Computed values

With LDA on r2SCAN+rVV10 geometries, we obtain for a shorted capacitor of wurtzite Al0.75Sc0.25N (0001) between B-ended TiB2(0001) electrodes (8 cation planes thick, ordered alloy with zigzag chains of the rarer cation, AlB2-type TiB2 strained to fit the film, abrupt single-domain model) (remark: not checked against measurements; the electrode is strained by up to 6.8%) an E_z in the film (+z along the out-of-plane polarization) of 6.8 MV/cm. With transition-state theory on r2SCAN+rVV10, we obtain for one Kr atom in non-crystalline SiO2 (remark: not checked against measurements; a learned potential made the glass; may hold only below about 10^5 Pa; uncertain by an order of magnitude or more) a log10 P (P in mol m⁻¹ s⁻¹ Pa⁻¹, dilute gas, 25 °C, median of 5 cells) of -42.1. With PBE0-D3(BJ)/SMD//B3LYP-D4 with no outer waters, we obtain for the aqueous conversion of [MoF6(H2O)] (capped trigonal prismatic, singlet) to [MoF6] (octahedral, singlet) (water gained or lost referenced to the liquid) (remark: not checked against measurements) a standard Gibbs free energy change at 25 °C of -6.2 kJ mol⁻¹. With r²SCAN, we obtain for wurtzite GaN co-doped with Be (4.17% of cation sites) and Sn (4.17% of cation sites) (0 GPa, Ga44Be2Sn2N48 quasirandom supercell, single configuration) (remark: not checked against measurements) an electromechanical coupling coefficient k_t² of 1.4 %. With transition-state theory on optB88-vdW//r2SCAN+rVV10, we obtain for the reaction CoCp(CO)2 → Co(C5H5)(CO)* + CO* (CoCp(CO)2 = dicarbonyl(cyclopentadienyl)cobalt) at a full inhibitor layer of aniline (bound by aniline → C6H6N* + ½ H2; 1.9 per nm²), less one molecule per cell, on clean (0001) facet of Ru (1.57 nm² supercell, gas pressure 10 Pa) (remark: not checked against measurements; the product can fall back, so it assumes a further step that takes 1 s; with estimated vibrations) a log10 of the site-normalized net reaction rate in s⁻¹ at 150 °C, with competing channels neglected of 4.3, a log10 of the site-normalized net reaction rate in s⁻¹ at 250 °C, with competing channels neglected of 4.1 and a log10 of the site-normalized net reaction rate in s⁻¹ at 350 °C, with competing channels neglected of 3.7. With HISS, we obtain for an O vacancy in amorphous Ga-Zn oxide (Ga:Zn = 1:1) (mean over sites) (remark: a learned potential made the glass; leaves out levels buried in the valence band, so may be too shallow) an E_KS − E_CBM for the filled defect level, q = 0 of -2.79 eV. With ωB97M-V//ωB97X-D3(BJ), we obtain for RuHCl → RuH + Cl (gas phase) (remark: not checked against measurements; a ground state's spin is unsure) a BDE at 0 K of 3.46 eV. With HSE06 ΔSCF on r2SCAN+rVV10 geometries, we obtain for a surface Al atom (bonded to 5 O, and to O of the adsorbate; 1.9 Å below the adsorbate-free surface's top heavy atom) beside intact adsorbed benzaldehyde on amorphous Al2O3 with 7.2 OH per nm² (coverage 0.90 per nm²) (remark: its lab check passed, but had no case like this; one small patch, and a learned potential made the glass; the surface is metastable, as it has a lower form; its calibration, in a metal, may not carry over) an Al 2p3/2 binding energy (referenced to the vacuum level of the adsorbate-free surface, calibrated to one measured line) of 79.97 eV. With LAK on r2SCAN geometries, we obtain for a Ga atom (bonded to 4 O; 3.63 Å from the defect) at interstitial H (charge -1; as H on metal; nearest metals Zn at 1.6 Å, In at 1.8 Å, In at 3.4 Å, In at 3.4 Å and Zn at 3.4 Å) in amorphous InGaZnO4 quenched at 3 K/ps (remark: such values missed their lab check; a learned potential made the glass; usually not the lowest form at this charge; includes a lasting rearrangement of the glass) a ⁷¹Ga C_Q of 22.6 MHz. Calculations on the aqueous-phase hydrolysis of the Ge-S linkage by water in the GeH2(OH)-SGeH3 cluster representing GeS2 (associative reaction in pure water with 3 more waters included explicitly) with PBE0-D3(BJ)/SMD//B3LYP-D4 (remark: this method missed its lab check; the change with temperature is unreliable; rough, as its top isn't a saddle) yield a per-bond log10 TST rate (rate in s⁻¹) in water alone at T = 80 °C of -2.0 and a per-bond log10 TST rate (rate in s⁻¹) in water alone at T = 160 °C of -0.9. Calculations on a Mo_i center in GaN (total magnetic moment 2 μB for q = +2 and 1 μB for q = +1) with r²SCAN (remark: such energies were too low in their lab check) yield an optical ionization energy (vertical) for electron detrapping from charge +1 of 1.12 eV and a vertical transition energy for radiative hole capture, initial charge state +1 of 1.25 eV. Calculations on V_Ti-mediated Zr_Ti diffusion in TiN (path: the lowest for long-range travel) with GGA-PBEsol (remark: not checked against measurements) yield a lowest principal value of the elastic dipole difference, saddle point minus orientation-averaged ground state (positive = expansive) of -7.4 eV, an intermediate principal value of the saddle-point elastic dipole tensor relative to the orientation-averaged ground state (positive = expansive) of -1.9 eV and a highest principal value of the activation elastic dipole tensor (saddle point minus orientation-averaged ground state, positive for expansion) of 30.7 eV.